compound, symmetry, functional, theoretical band gap [eV]
Zr-Ru-Al compound ZrRuAl2, "F-43m, cubic", MN12-SX, 0.68